Simulation summary

| Crystal | System | Method | Remark | Result |
|---|---|---|---|---|
| amorphous HfO$_{2}$ surface bearing 6.7 OH groups per nm² | reaction [C4H10O3Si]H* + HfCl4 → [C4H10O3Si]HfCl3* + HCl at a full inhibitor layer of butyltrihydroxysilane (bound by Si(nBu)(OH)3 + OH* → SiC4H11O3* + H2O; 4.2 per nm²), less one molecule per cell,, 1.19 nm² surface unit cell | r²SCAN+rVV10 | not checked against measurements; an unconfirmed saddle; one patch of a glass that a learned potential made; the reference layer relaxed to a lower form | transition-state energy (relative to the separated reactants) -0.30 eV; activation barrier (from the adsorbed state) 1.30 eV |
| bare cubic TaN(100), distorted | reaction Ta(NMe2)5 → Ta(NMe2)4* + NMe2* (Ta(NMe2)5 = pentakis(dimethylamido)tantalum), 1.54 nm² surface unit cell | rev-vdW-DF2//r²SCAN+rVV10 | r2SCAN+rVV10 missed its lab check on barriers; a higher saddle may lie on the way; a structure isn't fully relaxed; its electronic state is in doubt; the ideal slab's distortion is peculiar to this cell; the saddle covers only part of the step; the saddle may be that of another motion | transition-state energy (relative to the separated reactants) -2.01 eV; largest barrier from a minimum on the path itself 1.80 eV |
| clean ruthenium (0001) surface | tetrakis(dimethylamido)hafnium adsorbed on a full inhibitor layer of CF3C2H4SH (bound by CF3C2H4SH → C3H4SF3* + ½ H2; 5.7 per nm²), less one molecule per cell,, 1.57 nm² surface unit cell | rev-vdW-DF2//r²SCAN+rVV10 | not checked against measurements; the reference layer relaxed to a lower form | molecular adsorption energy (negative if bound) -0.43 eV |
| clean copper (111) surface | reaction [C6H6N]* + SiH(NMe2)3 → NMe2* + [C6H6N]SiH(NMe2)2 (SiH(NMe2)3 = tris(dimethylamino)silane) at a full inhibitor layer of aniline (bound by aniline → C6H6N* + ½ H2; 5.4 per nm²), less one molecule per cell,, 1.48 nm² surface unit cell | r²SCAN+rVV10 | not checked against measurements; a lower path may exist; a surface atom is drawn up, over an unknown barrier; an inhibitor lifts off the surface, over an unknown barrier; from a constrained structure, not a true saddle | transition-state energy (relative to the separated reactants) 3.90 eV; activation barrier (from the adsorbed state) 4.46 eV |
| clean cobalt (0001) surface | reaction Ru(acac)3 → C15H20O6Ru* + H* (by C-H scission; Ru(acac)3 = tris(acetylacetonato)ruthenium), 1.47 nm² surface unit cell | optB88-vdW//r²SCAN+rVV10 | r2SCAN+rVV10 missed its lab check on barriers; a higher saddle may lie on the way | transition-state energy (relative to the separated reactants) -1.29 eV |
| amorphous SiO$_{2}$ surface bearing 4.1 OH groups per nm² | (ethylcyclopentadienyl)(pyrrolyl)ruthenium adsorbed on a full inhibitor layer of (dimethylamino)trimethylsilane (bound by SiMe3(NMe2) + H* → SiC3H9* + C2H7N; 2.8 per nm²), less one molecule per cell,, 1.45 nm² surface unit cell | rev-vdW-DF2//r²SCAN+rVV10 | not checked against measurements; one patch of a glass that a learned potential made; the slab has a lower form | molecular adsorption energy (negative if bound) -0.64 eV |
| AlN(0001), with NH2 on three in four of the top Al atoms and NH3 on the rest, carrying the product of Mo(PhEt)2 → Mo(PhEt)* + PhEt | reaction Mo(PhEt)* + H2 → Mo(H2)* + PhEt (with the co-reactant's H-H bond parted), 1.00 nm² cell | rev-vdW-DF2//r²SCAN+rVV10 | not checked against measurements; its electronic state is in doubt; the polar slab has an unscreened field; the precursor's own reaction is doubtful | reaction energy (from the separated reactants to the separated products) 2.19 eV |
| clean tungsten (110) surface | reaction MoO2(acac)2 → MoO(acac)2* + O* (MoO2(acac)2 = bis(acetylacetonato)dioxomolybdenum) at a full inhibitor layer of acetic acid (bound by AcOH → C2H3O2* + ½ H2; 7.4 per nm²), less one molecule per cell,, at a gas pressure of 10 Pa, in a 1.48 nm² simulation cell | transition-state theory on optB88-vdW//r²SCAN+rVV10 | not checked against measurements; from a constrained structure, not a true saddle; its electronic state is in doubt; the inhibitors move aside, over an unknown barrier; with estimated vibrations | Arrhenius activation energy of the reaction from the adsorbed state (250 °C) 1.52 eV; log10 of the rate constant of the reaction from the adsorbed state in s⁻¹ (250 °C) -5.5; log10 of the reverse rate constant in s⁻¹ (250 °C) -4.4; log10 of the forward rate per site in s⁻¹, ignoring the reverse reaction (250 °C) -12.0 |
| OH-terminated wz-CoO(0001), 5.7 bridge-bonded OH per nm², a model for cobalt's native oxide | reaction Ru(tmm)(CO)3 → Ru(tmm)(CO)2* + CO (Ru(tmm)(CO)3 = tricarbonyl(trimethylenemethane)ruthenium) at a full inhibitor layer of butylphosphonic acid (bound by BuPO3H2 → PC4H10O3* + H*; 2.8 per nm²), at a gas pressure of 10 Pa, in a 1.40 nm² simulation cell | transition-state theory on r²SCAN+rVV10 | not checked against measurements; with estimated vibrations | log10 of the prefactor of the reaction from the adsorbed state in s⁻¹ (250 °C) 13.0; log10 of the rate constant of the reaction from the adsorbed state in s⁻¹ (250 °C) -10.1 |
| clean platinum (111) surface | reaction Ru(tmm)(CO)3 → C7H5O3Ru* + H* (by C-H scission; Ru(tmm)(CO)3 = tricarbonyl(trimethylenemethane)ruthenium) at a full inhibitor layer of acetic acid (bound by AcOH → C2H3O2* + ½ H2; 7.2 per nm²), less one molecule per cell,, 1.67 nm² surface unit cell | rev-vdW-DF2//r²SCAN+rVV10 | not checked against measurements | reaction energy (from the separated reactants to the adsorbed products) 1.54 eV |
| bare TiN(100) surface | reaction Ru(tmm)(CO)3 → Ru(tmm)(CO)2* + CO* (Ru(tmm)(CO)3 = tricarbonyl(trimethylenemethane)ruthenium) at a full inhibitor layer of butylsilane (bound by SiH3(nBu) → SiC4H11* + ½ H2; 5.6 per nm²), at a gas pressure of 10 Pa, in a 1.78 nm² simulation cell | transition-state theory on r²SCAN+rVV10 | not checked against measurements; from a constrained structure, not a true saddle; its electronic state is in doubt; the final products' energy is unknown; with estimated vibrations | log10 of the net rate per site in s⁻¹, ignoring competing reactions (150 °C) -64.8; log10 of the net rate per site in s⁻¹, ignoring competing reactions (250 °C) -52.9; log10 of the net rate per site in s⁻¹, ignoring competing reactions (350 °C) -44.8 |
| bare Cu(111) vs. a-Ta$_{2}$O$_{5}$ (4.7 OH/nm²) | initial uptake of bis(cyclopentadienyl)dimethylhafnium with no inhibitor, precursor pressure of 10 Pa | transition-state theory on r²SCAN+rVV10 (no better than guessing on published processes) | this method missed its lab check on sticking probabilities; first steps on ideal surfaces, not a film's selectivity; one patch of a glass that a learned potential made; the limits are for a further step that takes 1 s or no time; the slab has a lower form; this approach missed its lab check on selectivity; uptake on Cu(111) may be too high; uptake on Ta2O5 may be too high | lower limit of log10 of the uptake rate on Cu(111) over that on Ta2O5 (150 °C) -6.3; lower limit of log10 of the uptake rate on Cu(111) over that on Ta2O5 (250 °C) -6.0; lower limit of log10 of the uptake rate on Cu(111) over that on Ta2O5 (350 °C) -5.7; upper limit of log10 of the uptake rate on Cu(111) over that on Ta2O5 (150 °C) -2.3 |
| NiSi(010) without adsorbates, in the Pnma convention that takes b as the shortest axis | reaction Hf(NMe2)4 → Hf(NMe2)3* + NMe2* (Hf(NMe2)4 = tetrakis(dimethylamido)hafnium) at a full inhibitor layer of butanethiol (bound by BuSH → C4H9S* + H*; 4.4 per nm²), less one molecule per cell,, at a gas pressure of 10 Pa, in a 1.13 nm² simulation cell | transition-state theory on optB88-vdW//r²SCAN+rVV10 | not checked against measurements; crowded by its periodic images; from a constrained structure, not a true saddle; the reference layer relaxed to a lower form; the slab has a lower form; with estimated vibrations | log10 of the rate constant of the reaction from the adsorbed state in s⁻¹ (250 °C) -27.2 |
| Si(100)-(2×1) surface with one NH$_{2}$ and one H per dimer and all NH$_{2}$ groups aligned on one side of the row | reaction [C4H9S]* + HfCl4 → Cl* + [C4H9S]HfCl3 at a full inhibitor layer of butanethiol (bound by BuSH + NH2* → C4H9S* + NH3; 3.4 per nm²), less one molecule per cell,, at a gas pressure of 10 Pa, in a 1.18 nm² simulation cell | transition-state theory on optB88-vdW//r²SCAN+rVV10 | not checked against measurements; an unconfirmed saddle; with estimated vibrations | Arrhenius activation energy of the reaction from the adsorbed state (250 °C) 1.31 eV; log10 of the rate constant of the reaction from the adsorbed state in s⁻¹ (250 °C) 0.5; log10 of the reverse rate constant in s⁻¹ (250 °C) 7.5; log10 of the reaction probability per collision (250 °C) -5.2 |
| hydroxylated monoclinic ZrO2(-111), with 4.5 bridging OH per nm², carrying the product of O-H* + Mo(NtBu)2(NMe2)2 → O-Mo(NtBu)2(NMe2)* + HNMe2 | reaction Mo(NtBu)2(NMe2)* + H2 → MoH(NtBu)2* + HNMe2, 1.33 nm² cell, gas at 10 Pa | transition-state theory on HSE06-D3(BJ)//r²SCAN+rVV10 | not checked against measurements | Arrhenius activation energy of the reaction from the adsorbed state (250 °C) 1.73 eV; log10 of the rate constant of the reaction from the adsorbed state in s⁻¹ (250 °C) -6.1; log10 of the reverse rate constant in s⁻¹ (250 °C) -3.4; Arrhenius activation energy of desorption of the gaseous product (250 °C) 0.79 eV; log10 of the rate constant of desorption of the gaseous product in s⁻¹ (250 °C) 10.0; log10 of the reaction probability per collision (250 °C) -18.8 |
| a-Si$_{3}$N$_{4}$ with an areal density of 4.3 per nm² for NH$_{2}$ and 4.3 per nm² for NH | reaction [C8H17O3P]H* + Ru(EtCp)2 → [C8H17O3P]Ru(EtCp)* + EtCpH (Ru(EtCp)2 = bis(ethylcyclopentadienyl)ruthenium) at a full inhibitor layer of octylphosphonic acid (bound by OctPO3H2 + NH2* → PC8H18O3* + NH3; 4.3 per nm²), at a gas pressure of 10 Pa, in a 1.16 nm² simulation cell | transition-state theory on ωB97M-V//r²SCAN+rVV10 | not checked against measurements; from a constrained structure, not a true saddle; its edge-sharing tetrahedra may be unusually reactive; one patch of a glass that a learned potential made; the slab has a lower form; with estimated vibrations | Arrhenius activation energy of the reaction from the adsorbed state (250 °C) 7.49 eV; log10 of the rate constant of the reaction from the adsorbed state in s⁻¹ (250 °C) -59.2; log10 of the reaction probability per collision (250 °C) -71.5 |
| amorphous Al$_{2}$O$_{3}$ surface bearing 7.2 OH groups per nm² | reaction C10H23OSi* + H2 → C10H24OSi + H* at a full inhibitor layer of (dimethylamino)dimethyl(octyl)silane (bound by SiMe2(nOct)(NMe2) + H* → SiC10H23* + C2H7N; 2.7 per nm²), at a gas pressure of 10 Pa, in a 1.11 nm² simulation cell | transition-state theory on r²SCAN+rVV10 | this method missed its lab check on layers' densities and losses; crowded by its periodic images; one patch of a glass that a learned potential made; the slab has a lower form | log10 of the reverse rate constant in s⁻¹ (250 °C) 12.4; log10 of the reaction probability per collision (250 °C) -19.6 |
| disordered RuO$_{2}$ on Ru(0001) with an OH density of 3.8 nm⁻² (ruthenium native-oxide model) | reaction C4H9S* → C4H8 + S* + H* at a full inhibitor layer of butanethiol (bound by BuSH + OH* → C4H9S* + H2O; 3.8 per nm²), 1.57 nm² surface unit cell | transition-state theory on rev-vdW-DF2//r²SCAN+rVV10 | r2SCAN+rVV10 missed its lab check on layers' densities and losses; its electronic state is in doubt; one patch of a glass that a learned potential made; the loss may only thin the layer | log10 of the net rate per site in s⁻¹, ignoring competing reactions (150 °C) -4.9; log10 of the net rate per site in s⁻¹, ignoring competing reactions (250 °C) -1.4; log10 of the net rate per site in s⁻¹, ignoring competing reactions (350 °C) 0.9; log10 of the net rate per site in s⁻¹, ignoring competing reactions (450 °C) 2.7 |
| clean molybdenum (110) surface | reaction C4H10N* + H2 → BuNH2 + H* at a full inhibitor layer of butylamine (bound by BuNH2 → C4H10N* + ½ H2; 5.9 per nm²), at a gas pressure of 10 Pa, in a 1.54 nm² simulation cell | transition-state theory on r²SCAN+rVV10 | this method missed its lab check on layers' densities and losses; a barrierless path may exist; a higher saddle may lie on the way; the loss may only thin the layer | log10 of the net rate per site in s⁻¹, ignoring competing reactions (150 °C) -9.0; log10 of the net rate per site in s⁻¹, ignoring competing reactions (250 °C) -3.6; log10 of the net rate per site in s⁻¹, ignoring competing reactions (350 °C) -0.4; log10 of the net rate per site in s⁻¹, ignoring competing reactions (450 °C) 1.1 |
| amorphous WO$_{3}$, OH coverage 4.1 nm⁻² (native WOx model) | reaction C6H11* + H2O → C6H12O + H* at a full inhibitor layer of 3-hexyne (bound by hexyne + H* → C6H11*; 2.7 per nm²), 1.46 nm² surface unit cell | optB88-vdW//r²SCAN+rVV10 | r2SCAN+rVV10 missed its lab check on layers' densities and losses; an approximate top, which may be no true saddle; one patch of a glass that a learned potential made | activation barrier (from the adsorbed state) 2.19 eV; transition-state energy (relative to the separated reactants) 1.73 eV |
| hydroxylated rutile SnO$_{2}$(110) with terminal and bridging OH at 4.7 and 4.7 per nm² respectively | reaction O-H* + MoO2Cl2 → O-MoO2Cl* + HCl, 1.29 nm² surface unit cell | HSE06-D3(BJ)//r²SCAN+rVV10 | r2SCAN+rVV10 missed its lab check on barriers; sensitive to the slab's thickness | activation barrier (from the adsorbed state) 0.73 eV; transition-state energy (relative to the separated reactants) -0.41 eV |
| adsorbate-free Ge(100) with p(2×2) dimer buckling | reaction PH2(tBu) → PH2* + tBu* (PH2(tBu) = (tert-butyl)phosphine), 1.28 nm² surface unit cell | r²SCAN+rVV10 | not checked against measurements | reaction energy (from the separated reactants to the adsorbed products) -1.69 eV |
| Si$_{0.5}$Ge$_{0.5}$(100) with Si-OH and Ge-H on every dimer, zigzagging between the two sides of the row | reaction MoO2Cl2 → MoOCl2(H)* + O* (in which the surface's Si-Ge bond parts, with what it took from the surface in brackets, with further changes of bonds), at a gas pressure of 10 Pa, in a 1.22 nm² simulation cell | transition-state theory on HSE06-D3(BJ)//r²SCAN+rVV10 | r2SCAN+rVV10 missed its lab check on sticking probabilities; a lower, reacted state exists; one random arrangement of the alloy; with estimated vibrations | log10 of the rate constant of the reaction from the adsorbed state in s⁻¹ (250 °C) 2.1 |
| amorphous Ta$_{2}$O$_{5}$ surface bearing 4.7 OH groups per nm² | reaction Ru(PhEt)(Et-chd) → RuC8H12* + C8H10* (and then C8H10 leaves to the gas; Ru(PhEt)(Et-chd) = (1-ethyl-1,4-cyclohexadiene)(ethylbenzene)ruthenium), 1.27 nm² surface unit cell | HSE06-D3(BJ)//r²SCAN+rVV10 | r2SCAN+rVV10 missed its lab check on barriers; a lower path may exist; crowded by its periodic images; one patch of a glass that a learned potential made; the saddle may be that of another motion; the slab has a lower form | activation barrier (from the adsorbed state) 1.92 eV; transition-state energy (relative to the separated reactants) 0.22 eV |